Simulation summary

MoSi2-type OsAl₂ by r²SCAN => formation enthalpy -0.64 eV/atom